With r2SCAN, we obtain for CaFeAl4 [Pmma] an E_f of -0.26 eV/atom.